Computed values

compound & symmetry & case & functional & remark & result \\
\hline
pristine Ru(0001) & - & reaction [C5H6O2]H* + Ru(EtCp)(dmpd) → [C5H6O2]Ru(EtCp)* + Hdmpd (Ru(EtCp)(dmpd) = (2,4-dimethylpentadienyl)(ethylcyclopentadienyl)ruthenium) at a full inhibitor layer of acetylacetone (enol) (bound by Hacac → C5H7O2* + ½ H2; 2.5 per nm²), less one molecule per cell,, supercell area 1.57 nm², p$_{gas}$ = 10 Pa & transition-state theory on optB88-vdW//r2SCAN+rVV10 & not checked against measurements; with estimated vibrations & log10 of the rate constant of the reaction from the adsorbed state in s⁻¹ (250 °C) -4.9 \\
AlB2-type tantalum diboride & - & - & RPBE + Boltzmann transport with electron-phonon scattering & the same calculation in r2SCAN missed its lab check on Hall coefficients for a constant mean free path & ordinary weak-field Hall coefficient at 295 K (negative if electron-like) (field along a) -1.07 ×10⁻¹⁰ m³/C; ordinary weak-field Hall coefficient at 295 K (negative if electron-like) (field along c) -1.10 ×10⁻¹⁰ m³/C; ordinary weak-field Hall coefficient at 295 K (negative if electron-like) (averaged over directions) -1.08 ×10⁻¹⁰ m³/C; phonon-limited Hall mobility at 295 K (from the means over directions) 9.2 cm²/(V s) \\
manganese at the asymmetric Σ9 (111)/(-1-15)[1-10] tilt boundary in face-centered cubic copper & - & solute coverage of one atom per 1.00 nm² & DFT-r2SCAN & not checked against measurements & free-surface segregation energy from a substitutional site in bulk Cu (negative if bound) (solute at its most stable site on either fracture surface) -0.22 eV \\
polar o-HfO$_{2}$ with 3.12% of the cations replaced by Ca and 1.56% of the O sites left vacant as compensation & - & ε$_{biax}$ = -2%, (111) film, one Hf$_{31}$CaO$_{63}$ SQS, monodomain, axes: 1 long, 3 along P (P = 0 in fluorite) & DFT (LDA) & not checked against measurements & piezoelectric constant d33,f of a clamped film (along its normal) -2.71 pm/V \\
Si(100) 2×1 with both atoms of every dimer bearing one H & - & etch step (*Si)2(*SiH)SiH + F2(g) → (*Si)2SiHF + *SiHF (F2 breaking the Si-Si dimer bond; doped with P; P in place of a subsurface Si, two bonds from the site), periodic surface cell, 1.18 nm² in area & RPBE//r2SCAN+rVV10 & not checked against measurements & reaction energy (from the separated reactants to the product) -6.75 eV \\
monoclinic (P21/c) HfO2 & - & stress-free & DFT-r2SCAN & - & shortest edge of the pseudocubic cell 5.113 Å; middle edge of the pseudocubic cell 5.182 Å; longest edge of the pseudocubic cell 5.295 Å \\
amorphous SiO$_{2}$ with 4.1×10¹⁴ OH/cm² & - & RuO4 adsorbed on a full inhibitor layer of trimethoxy(phenyl)silane (bound by SiPh(OMe)3 + H* → SiC8H11O2* + CH4O; 2.1 per nm²), less one molecule per cell,, 1.45 nm² of surface per supercell & transition-state theory on rev-vdW-DF2//r2SCAN+rVV10 & not checked against measurements; one patch of a glass that a learned potential made; the reference layer relaxed to a lower form; the slab has a lower form; with estimated vibrations & Arrhenius activation energy of molecular desorption (250 °C) 0.36 eV; log10 of the rate constant of molecular desorption in s⁻¹ (150 °C) 11.1; log10 of the rate constant of molecular desorption in s⁻¹ (250 °C) 11.9; log10 of the rate constant of molecular desorption in s⁻¹ (350 °C) 12.5 \\
O vacancy holding one H in amorphous Ga-Zn oxide (Ga:Zn = 1:1) & - & Ga-bound H in charge state -1, bond length 1.56 Å, min. H···O separation 2.78 Å & DFT-r2SCAN & a learned potential made the glass; this method's wavenumbers just missed their lab check & highest harmonic wavenumber of H 1873 cm-1; Bader charge of H -0.42 e \\
hydrogenated a-SiCN containing 39 atom % H (Si$_{36}$N$_{22}$C$_{28}$H$_{54}$ supercell) & - & one NO molecule, most stable site in a single supercell, center 2.76 Å from the nearest unperturbed host atom, shortest guest–host distance d(N–H) = 2.49 Å & r2SCAN+rVV10 & not checked against measurements; the glass is a bond-switching model; the search can miss sites where the gas takes an electron or reacts & solution energy (from the free gas, negative if bound) -0.41 eV; zero-point correction to the solution energy 0.03 eV \\
amorphous indium gallium zinc oxide (In:Ga:Zn = 10:1:1 in atomic ratio) with interstitial hydrogen & - & Zn–H–In bridge in charge state 0, Zn–H 1.83 Å, H–In 2.44 Å, min. H···O separation 2.24 Å & DFT-r2SCAN & a learned potential made the glass & Bader charge of H -0.13 e \\
amorphous Si$_{3}$N$_{4}$ with 4.3 NH$_{2}$ and 4.3 NH per 100 Å² of surface & - & inhibitor layer of benzaldehyde (bound by benzaldehyde + H* → C7H7O*), 1.16 nm² slab cell, inhibitor loading 0.9 molecules/nm² & r2SCAN+rVV10 & one patch of a glass that a learned potential made; the slab has a lower form; this layer may not form & highest occupied level of the slab (relative to vacuum) -5.12 eV; lowest unoccupied level of the slab (relative to vacuum) -1.31 eV \\
the reaction SiH2N(CH3)2* → N(CH3)2* + SiH2* on Mo(111) & - & - & r2SCAN+rVV10//rev-vdW-DF2 & the same calculation in rev-vdW-DF2 missed its lab check & activation barrier from the adsorbed reactant 0.72 eV \\
amorphous TiO$_{2}$ with 4.1×10¹⁴ OH/cm² & - & reaction Ru(tmm)(CO)3 → Ru(tmm)(CO)2* + CO (Ru(tmm)(CO)3 = tricarbonyl(trimethylenemethane)ruthenium) at a full inhibitor layer of 3-hexyne (bound by hexyne + H* → C6H11*; 2.7 per nm²), less one molecule per cell,, supercell area 1.46 nm², p$_{gas}$ = 10 Pa & transition-state theory on r2SCAN+rVV10 & not checked against measurements; an unconfirmed saddle; one patch of a glass that a learned potential made; with estimated vibrations & log10 of the prefactor of the reaction from the adsorbed state in s⁻¹ (250 °C) 12.7; log10 of the rate constant of the reaction from the adsorbed state in s⁻¹ (250 °C) -2.8 \\
reactant complex of the gas-phase protolysis Ir(MeCp)(cod) + HI → Ir(cod)I + MeCpH & - & singlet; MeCpH: 1-methylcyclopentadiene, cod: 1,5-cyclooctadiene & PW6B95-D3(BJ)//ωB97X-D3(BJ) & not checked against measurements & enthalpy at 298 K relative to the separated reactants -29.8 kJ/mol \\
the gas-phase dissociative ionization e⁻ + GeH3Me → GeH3⁺ + CH3 + 2 e⁻ & - & - & ωB97M-V//ωB97X-D3(BJ) & not checked against measurements & thermochemical threshold energy at 0 K 11.20 eV \\
polar orthorhombic (Pca21) ZrO2 with Ga on 12.5% of the cation sites and Ta on 12.5% of the cation sites & - & stress-free, one quasi-random Zr24Ga4Ta4O64 cell, single domain, axis 1 the long one and 3 along the polarization as counted from fluorite & DFT (LDA) & not checked against measurements; linear only in small strains & piezoelectric constant d31 -5.6 pm/V; piezoelectric constant d32 -3.9 pm/V; piezoelectric constant d15 -5.0 pm/V; piezoelectric constant d24 15.0 pm/V \\
thermal ALD of NbSi$_{2}$ on Si-terminated NbSi$_{2}$(10-12) using NbF$_{5}$, SiCl$_{4}$ and H$_{2}$ in sequence & - & doses: 10 Pa for 2 s then 100 Pa for 10 s then 100 Pa for 10 s, with 5 s purges & a mean-field microkinetic model on optB88-vdW//rev-vdW-DF2 (worse than guessing on published processes) & this model missed its lab check; saturation is unsure, as dense layers rebuild the surface; no growth of NbSi2; that may be false, as this functional puts deposition too far uphill & net Nb growth per cycle (100 °C) 0.00 atoms/nm²; net Si growth per cycle (100 °C) 0.00 atoms/nm²; net Nb growth per cycle (300 °C) 0.00 atoms/nm²; net Si growth per cycle (300 °C) -0.0063 atoms/nm² \\
molybdenum phosphide & P-6m2, #187 & aluminum diffusing by the vacancy mechanism, substituting for P, as a complex with a vacant P site & RPBE on r2SCAN geometries & the same calculation in r2SCAN missed its lab check & activation energy of diffusion at a fixed vacancy concentration 1.83 eV \\
the gas-phase reaction SiCl3OCH(CH2N(CH3)2)(CH3) → CH3N(CH2)CH3 + SiCl3OCHCH3 & - & - & r2SCAN-D4//PBE0-D3(BJ) & not checked against measurements & reaction enthalpy at 298 K 303.2 kJ/mol \\
dissociation of CH$_{2}$NH* into CH$_{2}$N* and H* on the Si-terminated TiSi(210) surface (lattice parameters b < c < a) & - & - & harmonic transition-state theory on RPBE//rev-vdW-DF2 & - & log10 of the forward rate constant in s⁻¹ (200 °C) 5.9; log10 of the forward rate constant in s⁻¹ (300 °C) 7.2; log10 of the forward rate constant in s⁻¹ (400 °C) 8.2; log10 of the backward rate constant in s⁻¹ (300 °C, per site at unit coverages) 3.6; log10 of the reaction probability per collision from the gas (300 °C) -4.4 \\
InGaZnO$_{4}$ in the amorphous state & - & O atom (bonded to 1 In, 1 Ga and 2 Zn; 2.76 Å from the defect) at an O vacancy (charge 0; the missing O was bonded to 2 In and 2 Ga; nearest metals In at 1.6 Å, Ga at 2.0 Å, Ga at 2.4 Å, In at 2.6 Å and Zn at 2.9 Å) & DFT-r2SCAN & not checked against measurements; a learned potential made the glass; with the core hole its sign may differ & initial-state O 1s binding-energy shift (relative to its element's mean in the defect-free film) 0.04 eV; initial-state O 1s binding-energy shift (relative to the same atom without the defect) 0.22 eV \\
corundum (alumina) & - & rhenium incorporated on the aluminum sublattice & DFT-HSE06 & spin-orbit coupling matters here, and is left out; less sure for a partly filled d or f shell; the carriers may be the host's own; a charge may not be stable; the host's gap may be too narrow & transition level above valence band (+4/+3) 0.52 eV; transition level below conduction band (+4/+3) 7.59 eV \\
one Pb atom on free-standing nanoporous graphene with a pore made by removing one carbon hexagon, its 6 rim atoms replaced by N & - & - & RPBE on r2SCAN+rVV10 geometries & the same calculation in r2SCAN+rVV10 missed its lab check & binding energy (at its deepest site, against the free atom, positive if bound) 3.98 eV; energy relative to an adatom on the pristine sheet (at its deepest site) -4.01 eV \\
boron phosphide & F-43m, #216 & 3-layer microtwin on (111), upper and lower faces combined & HSE06 on r2SCAN geometries & - & step in an electron's potential energy across the fault (going towards the cation face) -0.098 eV \\